formula; space group; case; method; remark; result; measured
MgCs₂I₂Cl₂; I4/mmm, tetragonal; -2.25% uniaxial strain along [100]; PET-MAD-S 1.6 (machine-learned potential); -; volume 36.9 Å³ per atom; -
VCu₂Te₂S₂; Cmm2, orthorhombic; -; rev-vdW-DF2; -; formation energy -0.40 eV per atom; -
CdZn2SeTe2; P2; -1.2% uniaxial strain along [010]; DD-PBE0; -; theoretical band gap 0.67 eV; -
La2NiSi3; Pmm2; on the lattice of Sr2NiSi3; DFT-LDA; -; density of states within about 0.2 eV of the Fermi level 0.582 states/eV per atom; -
MgInSc2Ni; Cmcm; -; r2SCAN meta-GGA; -; formation energy -0.38 eV per atom; -
rhombohedral indium(II) selenide; -; -1.5% uniaxial strain along [1-100]; r²SCAN+D3(BJ); -; "lattice constant a 3.983 Å; lattice constant c 25.40 Å; density 5.479 g/cm³; mean distance to the nearest neighbour 2.635 Å; shortest distance from In to its first shell of neighbours 2.635 Å; longest distance from In to its first shell of neighbours 2.785 Å"; unstrained InSe (rhombohedral, R3m): a = 4.02, c = 25.05 Å, density 5.59 g/cm³
CdN₆; C2, monoclinic; -; HSE06 hybrid DFT; -; lowest optical phonon at the zone centre (negative if imaginary) 57.22 cm⁻¹; -
AlB₃Sb₃As; Pm, monoclinic; -; DFT (PBEsol); -; density of states within about 0.4 eV of the Fermi level 0.131 states/eV per atom; -
CdZn2In2O6; R3m; +1.5% biaxial strain in the (11-20) plane; DFT (PBEsol); -; volume 13.6 Å³ per atom; -
KFrI₂; R-3m, rhombohedral; -; BEEF-vdW; without LO-TO splitting; highest zone-center phonon 99 cm⁻¹; -
Al₂ZnNiIr₂Ti₃; Amm2, orthorhombic; -; MACE-MPA-0 (machine-learned potential); without LO-TO splitting; highest zone-center phonon 293 cm⁻¹; -
magnesium germanium nitride; I-42d, tetragonal; -; DFT (PBEsol); -; "lowest optical phonon at the zone centre (negative if imaginary) 248.8 cm⁻¹; mean electronic relative permittivity 5.137; long-wavelength refractive index (mean over directions) 2.266; birefringence (extraordinary less ordinary index) 0.087"; -
ordered Fe₄CoSn₀.₅Si₀.₅; I4/mmm, tetragonal; -; r2SCAN meta-GGA; -; volume 12.2 Å³ per atom; -
SrLiNaBr₄; Cm, monoclinic; at 3 GPa; PET-OMAD-S (machine-learned potential); without LO-TO splitting; highest zone-center phonon 275 cm⁻¹; -
Ni₂ZrCd; P4/mmm, tetragonal; -; DFT-LDA; -; theoretical band gap 0.00 eV; -
CaIn2S3O; Cm; -; DFT (PBEsol); without LO-TO splitting; highest zone-center phonon 457 cm⁻¹; -
MnCdSe₂; Pmm2, orthorhombic; -; MACE-MPA-0 (machine-learned potential); not the ground state; "shear modulus (Hill average) 12.75 GPa; Young's modulus (Hill average) 34.71 GPa; Poisson's ratio (Hill average) 0.362; longitudinal speed of sound in a polycrystal 3.507 km/s; transverse speed of sound in a polycrystal 1.633 km/s; elastic Debye temperature 179.7 K"; -
PtTiZr₂; P4/mmm, tetragonal; on the lattice of Zr2TiNi; r2SCAN meta-GGA; -; lowest optical phonon at the zone centre (negative if imaginary) 117.6 cm⁻¹; -
HgBa₃N₂O; P4/mmm, tetragonal; -; DFT (PBEsol); -; volume 22.4 Å³ per atom; -
PtLaSbO₆; P312, trigonal; -1.6% biaxial strain in the (0001) plane; r2SCAN meta-GGA; -; "lowest optical phonon at the zone centre (negative if imaginary) 118.7 cm⁻¹; mean electronic relative permittivity 4.470; long-wavelength refractive index (mean over directions) 2.114; birefringence (extraordinary less ordinary index) -0.172"; -
Pt₅ScP; P4/mmm, tetragonal; -; HSE06 hybrid DFT; -; "density of states within about 0.2 eV of the Fermi level 0.127 states/eV per atom; shear modulus (Hill average) 77.60 GPa; Young's modulus (Hill average) 209.3 GPa; elastic constant C11 328.9 GPa; elastic constant C12 215.7 GPa; elastic constant C13 148.9 GPa"; -
KCoSe2; R3m; -; PET-OMat-S (machine-learned potential); -; lowest optical phonon at the zone centre (negative if imaginary) 92.13 cm⁻¹; -
Pb4Bi; P-3m1; -; r²SCAN+SOC; -; volume 31.6 Å³ per atom; -
VNbZrN₃; Cm, monoclinic; -; DFT (PBEsol); -; "density of states within about 0.2 eV of the Fermi level 0.517 states/eV per atom; shear modulus (Hill average) 172.3 GPa; Young's modulus (Hill average) 432.4 GPa; Drude plasma energy (mean over directions) 2.837 eV; resistivity times mean free path, ρλ (mean over directions) 16.89 10⁻¹⁶ Ω m²; Poisson's ratio (Hill average) 0.254"; -